First-principles data

1. rhombohedral In5Al3As8 (R3m), substitutional Si on the Al site (SiAl) (site 1 of 3), 1 in 9: PBEsol (remark: doubtful: it relaxed to a cell whose proportions differ from the given one's by over 8%) computed energy gap between occupied and unoccupied states 0.000 eV
2. ZrTi3C2Se2 (P3m1), neutral Se-on-Ti antisite (site 1 of 3), 32-atom cell: HSE06 computed energy gap between occupied and unoccupied states 0.000 eV
3. Sn2Te2Se, substitutional P on the Se site (PSe) in a sheet, 1 in 7: HSE06 computed energy gap between occupied and unoccupied states 0.000 eV
4. trigonal HfSn2PtSe8 (P3m1), substitutional Ga on the Sn site (GaSn) (site 1 of 2), 1 in 6: r2SCAN+D3(BJ) computed energy gap between occupied and unoccupied states 0.000 eV
5. monoclinic elemental silicon (Si) (C2/m), substitutional Al (AlSi) (site 1 of 4), 3.12% Al: PBEsol computed energy gap between occupied and unoccupied states 0.000 eV
6. rhombohedral SrLaPSe (R3m), neutral vacancy on the P sublattice (VP), 28-atom cell: vdW-DF-cx computed energy gap between occupied and unoccupied states 0.000 eV
7. 6H-carborundum, substitutional Mo on the Si site (MoSi) (site 3 of 3), 1 in 24: HSE06 computed energy gap between occupied and unoccupied states 1.246 eV, net spin magnetization integrated over the cell 2 μB, largest local spin magnetic moment μ_spin 1.593 μB
8. SnGeS3 (P21/c), Bi substituting for S (site 2 of 3), 1 in 24: HISS computed energy gap between occupied and unoccupied states 1.171 eV, net spin magnetization integrated over the cell 1 μB, largest local spin magnetic moment μ_spin 0.242 μB
9. trigonal rubidium indium molybdate (RbInMo2O8) (P-3m1), substitutional F on the O site (FO) (1-fold site), 1 in 24: DD-PBE0 computed energy gap between occupied and unoccupied states 4.402 eV, net spin magnetization integrated over the cell 1 μB
10. InGa4NAs4 (Cm): HSE06 computed energy gap between occupied and unoccupied states 0.106 eV
11. trigonal InAl3B2P6 (P3m1), neutral vacancy on the P sublattice (VP) (site 6 of 6), 36-atom cell: HSE06 computed energy gap between occupied and unoccupied states 0.673 eV, net spin magnetization integrated over the cell 1 μB, largest local spin magnetic moment μ_spin 0.143 μB
12. β-indium(II) selenide, substitutional Ir on the In site (IrIn), 1 in 16: r2SCAN+D3(BJ) computed energy gap between occupied and unoccupied states 0.000 eV
13. reidite (zirconium(IV) silicate), substitutional Sb on the Si site (SbSi), 1 in 8: ωB97X computed energy gap between occupied and unoccupied states 6.070 eV, net spin magnetization integrated over the cell 1 μB, largest local spin magnetic moment μ_spin 0.386 μB
14. monoclinic Ag2In2S3Te (C2), substitutional As on the Te site (AsTe), 20% As: optB88-vdW (remark: doubtful: the moment doesn't fit the electron count, so bands are partly filled on this k-mesh) computed energy gap between occupied and unoccupied states 0.000 eV
15. triclinic CdGa2Se2Te2 (P1), substitutional Pb on the Ga site (PbGa) (site 1 of 2), 25% Pb: PBEsol computed energy gap between occupied and unoccupied states 0.000 eV
16. monoclinic Ga7P4Sb3 (Cm): OFR2 computed energy gap between occupied and unoccupied states 0.000 eV
17. triclinic Cu2ZnSiSSe3 (P1), neutral vacancy on the Se sublattice (VSe) (site 1 of 2), 40-atom cell: B3PW91 computed energy gap between occupied and unoccupied states 1.435 eV
18. Sn3Ge11Si2 (P3m1), Al substituting for Ge (site 8 of 11), 1 in 33: HSE06 computed energy gap between occupied and unoccupied states 0.000 eV
19. trigonal Mo4S7Te (P3m1), neutral vacancy on the S sublattice (VS) (site 3 of 7), 36-atom cell: SOGGA11 computed energy gap between occupied and unoccupied states 0.034 eV
20. chalcopyrite copper indium disulfide: OFR2 computed energy gap between occupied and unoccupied states 0.093 eV
21. α-V2O5 (Pmmn), Ge substituting for O (1-fold site), 1 in 20: HSE06 computed energy gap between occupied and unoccupied states 0.729 eV, net spin magnetization integrated over the cell 4 μB, largest local spin magnetic moment μ_spin 0.985 μB
22. Ga3AlPAs3 (Pc), Hg substituting for Al, 1 in 4: WC computed energy gap between occupied and unoccupied states 0.000 eV
23. monoclinic In4SnO8 (C2/m), neutral vacancy on the In sublattice (VIn) (4-fold site), 26-atom cell: HSE06 computed energy gap between occupied and unoccupied states 1.867 eV, net spin magnetization integrated over the cell 3 μB, largest local spin magnetic moment μ_spin 0.765 μB
24. KGa3 (F222), neutral K vacancy (16-fold site), 24-atom cell: LDA computed energy gap between occupied and unoccupied states 0.000 eV
25. Pb2Sn2SeTe3 (R3m), Sb substituting for Te (next to 6 Sn), 16.7% Sb: LDA computed energy gap between occupied and unoccupied states 0.000 eV
26. juangodoyite Na2CuC2O6 (P2_1/c), substitutional Pb on the Na site (PbNa), 1 in 8: HSE06 computed energy gap between occupied and unoccupied states 0.017 eV, net spin magnetization integrated over the cell 3 μB, largest local spin magnetic moment μ_spin 0.744 μB
27. Hf2TiInN (P4/mmm), W substituting for Ti, 1 in 6: HSE06 computed energy gap between occupied and unoccupied states 0.000 eV
28. monoclinic InB5N4As2 (Cm), neutral vacancy on the B sublattice (VB) (site 2 of 5), 36-atom cell: HSE06 computed energy gap between occupied and unoccupied states 0.000 eV
29. rhombohedral MgPb3S2Se2 (R3m): PBEsol computed energy gap between occupied and unoccupied states 0.191 eV
30. rhombohedral In3Ga3AlP7 (R3m), substitutional Cd on the In site (CdIn) (site 3 of 3), 1 in 9: HSE06 computed energy gap between occupied and unoccupied states 0.000 eV
31. monoclinic RbCrCl3 (C2/c), neutral vacancy on the Cl sublattice (VCl) (site 3 of 3), 40-atom cell: RS-DDH (remark: not the ground state) computed energy gap between occupied and unoccupied states 1.659 eV, net spin magnetization integrated over the cell 33 μB, largest local spin magnetic moment μ_spin 4.069 μB
32. rhombohedral Al7P6As (R3m), neutral vacancy on the P sublattice (VP) (site 3 of 6), 56-atom cell: HSE06 computed energy gap between occupied and unoccupied states 0.000 eV